First-principles data

| Compound | Space group | Case | Method | Remark | Result |
|---|---|---|---|---|---|
| Na4Zn | I4/mmm | - | r2SCAN meta-GGA | doubtful | electronic DOS in a window of about ±0.2 eV centered on the Fermi energy 0.452 states/eV per atom |
| cubic HfOZr3 | Pm-3m | - | SCAN | - | electronic DOS in a window of about ±0.2 eV centered on the Fermi energy 0.710 states/eV per atom |
| Zr2CO | R-3m | -1% uniaxial strain along [0001] | r2SCAN meta-GGA | - | electronic DOS in a window of about ±0.2 eV centered on the Fermi energy 0.278 states/eV per atom; mean carrier speed at the Fermi energy 6.964 10⁵ m/s; unscreened plasma energy averaged over polarisation directions 5.888 eV; free-carrier plasma energy in the ab plane 6.733 eV; ħω_p,c 3.656 eV; ρ0λ averaged over transport directions 12.31 10⁻¹⁶ Ω m² |
| tetragonal Ag2HfPt | I4/mmm | - | DFT-LDA | - | electronic DOS in a window of about ±0.2 eV centered on the Fermi energy 0.500 states/eV per atom; mean carrier speed at the Fermi energy 3.896 10⁵ m/s |